Computed values

Crystal, Space group, System, Theory, Remark, Result
"Si(111), with one OH on each top Si atom", -, "ordered monolayer of the aminosilane C8H21NSi (O-H* + R-SiMe2(NMe2) → O-SiMe2R* + HNMe2, R = butyl)", rev-vdW-DF2, this kind of calculation missed its lab check, "grafting density giving the lowest per-molecule energy (of 2.23, 2.61 and 3.13) 2.23 molecules/nm²"
ordered Hf0.5Zr0.5O2, "Pc, No. 7", "(Sc_Hf–V_O) defect complex, O position, neighbour shell 2 Hf + 1 Zr averaging 2.11 Å, spin moment 1 μB at q = +2, 0 μB at q = +1", HSE, the host also self-traps holes; such energies were too low in their lab check, vertical photoionisation energy for hole release from charge state +2 1.77 eV